Calculations on Ta4AgAu intermetallic (P1) with DFT-HSE06 yield a calculated band gap of 0.00 eV.
With HISS, we obtain for the (10-10) surface of Pt2Pd7 intermetallic (P-62m) (19.7 Å slab) a calculated band gap of 0.00 eV.
Calculations on a film with its surfaces parallel to the (0001) planes of Ca3Mg4Y2 intermetallic (ca. 10 Å thick, in the ordered crystal's own setting, outermost Ca sites occupied by Na) with SCAN+rVV10 yield a calculated band gap of 0.00 eV.
Calculations on the (110) surface of LiTaRuSi (lithium tantalum ruthenium silicide) (F-43m) (10.6 Å slab) with DFT-r2SCAN yield a calculated band gap of 0.00 eV.
Calculations on a film with its surfaces parallel to the (010) planes of AlCu intermetallic (ca. 8 Å thick, in the ordered crystal's own setting, outermost Al sites occupied by In) with DFT-HSE06 yield a calculated band gap of 0.00 eV.
With DFT (LDA), we obtain for CaMn2Sb2 (P-3m1) (remark: not the ground state) a calculated band gap of 0.00 eV.
With HSEsol, we obtain for HfZrNbS6 (hafnium zirconium niobium sulfide) (P312) a calculated band gap of 0.00 eV.
Calculations on Sr2Ag intermetallic (C2/m) with DFT-HSE06 yield a calculated band gap of 0.00 eV.